Calculated properties

r²SCAN run on CuPt-ordered Ga₂PAs finished: mean atomic volume = 21.5 Å³ per atom
PBEsol run on Co2AlSi2 in P-3m1, Ga substituting for Co, 1 in 12 finished: D(E) averaged from about 0.4 eV below to about 0.4 eV above E_F = 0.248 states/eV per atom
optB88-vdW run on V3Co in Pm-3n, Pd substituting for Co, 1 in 8 (remark: doubtful: it includes the strain energy of another functional's geometry) finished: substitution energy E_sub = 0.36 eV
r²SCAN run on Mg₅RhAg in #123, Ru substituting for Rh (RuRh), substituted fraction x = 1/4 finished: lattice constant a = 4.583 Å, unit-cell parameter c = 6.555 Å, avg. dopant–NN distance (8 neighbors) = 2.686 Å, atomic volume change ΔΩ/Ω_0 = 0.161 %
HSE06 run on MgCu₂Se₂ in #166, (112̄0) face, t_film = 15.7 Å finished: electron affinity χ = 4.00 eV
WC run on Y₂PdGa in #123 finished: D(E) averaged from about 0.2 eV below to about 0.2 eV above E_F = 0.574 states/eV per atom, average band velocity magnitude at E_F = 4.081 10⁵ m/s
HISS run on FeIr₂Ni₈ in #12, (1 1 0) face, t_film = 10.3 Å (remark: doubtful) finished: work function = 4.41 eV
r2SCAN+SOC run on Ba4PtPd2 in I-42d, Au substituting for Pt, 1 in 4 finished: D(E) averaged from about 0.4 eV below to about 0.4 eV above E_F = 0.552 states/eV per atom
PBEsol run on SrLaPSe in #160, neutral vacancy on the P sublattice (VP), calculated in a cell of 28 atoms (remark: doubtful) finished: highest spin moment of any atom = 0.017 μB
LDA run on RuNi₂Cu in #123 finished: mean atomic volume = 11.1 Å³ per atom
r2SCAN+SOC run on MoRu4Al3 in I4/mmm, neutral Ru-on-Mo antisite, 32-atom cell finished: D(E) averaged from about 0.4 eV below to about 0.4 eV above E_F = 0.537 states/eV per atom
HSE06 run on Sr₂FeNbO₆ in #14, (0 1 0) face, t_film = 8.3 Å (remark: not the ground state) finished: highest spin moment of any atom = 4.178 μB